r2SCAN+rVV10 gives PCl3 adsorbed on bare Rh(111) (coverage 1.01 per nm², intact) (remark: at best metastable, as a reacted form is lower in r2SCAN+rVV10) a shortest interfacial Cl-Rh bond, adsorbate Cl to substrate Rh of 2.49 Å, a shortest interfacial P-Rh bond, adsorbate P to substrate Rh of 2.10 Å and a largest change in P-Cl bond length on adsorption of 0.109 Å.